Compound; Space group; System; Method; Result
Ru2Al3; I4/mmm; Os2Al3-type structure, in shear on (010) along [100], other stresses relaxed; r²SCAN; "minimum acoustic wave modulus ρv_min² (17.5% shear strain) 29.4 GPa; minimum acoustic wave modulus ρv_min² (21% shear strain) 25.3 GPa"
cubic GaSb; -; bismuth dopant on an antimony site (BiSb); r²SCAN+rVV10; QTAIM charge of the Bi atom with the defect in the 0 charge state -0.30 e